Simulation summary

Within PBE+D3(BJ), neutral W_Nb in NbS2Te2W (P3m1, no. 156) (24-atom host supercell) is found to have an average outward displacement of the defect's nearest neighbors of -0.034 Å and a maximum atomic displacement in the host lattice of 0.086 Å.
Neutral V_N (next to 2 Ti and 4 Zr) in N4TiZr3 (Pm-3m, no. 221) (32-atom host supercell) was studied in DFT (r2SCAN), where its average outward displacement of the defect's nearest neighbors equals 0.052 Å and its maximum atomic displacement in the host lattice equals 0.100 Å.
Within DFT (PBE), a neutral P-on-Al antisite in AlP (Imm2) (under +0.8% of biaxial strain in the (110) plane, 32-atom cell) is found to have an average outward displacement of the defect's nearest neighbors of 0.045 Å and a maximum atomic displacement in the host lattice of 0.075 Å.
A neutral S-on-Ge antisite (next to 6 Se) in GeSSe (P-3m1) (54-atom cell) was studied in r2SCAN+D3(BJ), where its average outward displacement of the defect's nearest neighbors equals 0.001 Å and its maximum atomic displacement in the host lattice equals 0.033 Å.
Within DFT (PBEsol), a neutral C vacancy in TiC (R-3m) (under +3% of biaxial strain in the (111) plane, 32-atom cell) is found to have an average outward displacement of the defect's nearest neighbors of 0.094 Å and a maximum atomic displacement in the host lattice of 0.095 Å.
Neutral V_O (next to 3 Al and 1 Zn) in Al4MgO8Zn (F-43m, no. 216) (28-atom host supercell) was studied in DFT (PBEsol), where its average outward displacement of the defect's nearest neighbors equals -0.090 Å and its maximum atomic displacement in the host lattice equals 0.455 Å.
Within DFT (PBE), neutral V_Tl in TlI (thallium iodide) (I4/mmm, no. 139) (biaxial ε_∥ = +1% on (001), 32 atoms/cell) is found to have an average outward displacement of the defect's nearest neighbors of 0.076 Å and a maximum atomic displacement in the host lattice of 0.100 Å.
Within DFT (PBEsol), neutral V_Si in LuO7Si2Y (C2, no. 5) (33-atom host supercell) is found to have an average outward displacement of the defect's nearest neighbors of 0.177 Å and a maximum atomic displacement in the host lattice of 0.640 Å.